F₂O₃TeZn₂ [Pnma, no. 62] by DFT-r2SCAN => highest polar longitudinal frequency 781 cm-1
Bi2Pt2O7 [Fd-3m], electrons by HSE06+SOC => highest power factor over relaxation time (300 K) 28 ×10¹⁰ W/(m K² s), highest power factor over relaxation time (600 K) 36 ×10¹⁰ W/(m K² s), highest power factor over relaxation time (900 K) 39 ×10¹⁰ W/(m K² s)
Zn2VN3 [Cmc21], electrons by HSE06+SOC => Seebeck coefficient at 300 K (doping 1e+18 per cm³) -465 μV/K, Seebeck coefficient at 300 K (doping 1e+19 per cm³) -271 μV/K, Seebeck coefficient at 300 K (doping 1e+20 per cm³) -105 μV/K, Seebeck coefficient at 300 K (doping 1e+21 per cm³) -29 μV/K
BaSr2Ga2Ge2 [Immm] by DFT-r2SCAN => plasma energy (a) 3.1 eV, plasma energy (b) 2.5 eV, plasma energy (c) 0.89 eV
CrSnO4 [P21/c] by r2SCAN+U and HSE06 => highest polar longitudinal frequency 807 cm-1
CaGa2O4 [Pna21] by DFT-r2SCAN => refractive indices for light polarised (along a) 1.824, refractive indices for light polarised (along b) 1.787, refractive indices for light polarised (along c) 1.830; vs lab value: CaGa2O4 (phase not stated): refractive index = 1.778 (at 589 nm, greatest principal value)
Th3N4 [R-3m] by DFT-r2SCAN => rms displacement along one axis at 0 K (Th) 0.028 Å, rms displacement along one axis at 0 K (N) 0.062 Å
Sc4PdPt2Zn [R-3m] by DFT-r2SCAN => phonon-limited resistivity at 300 K 27.0 μΩ cm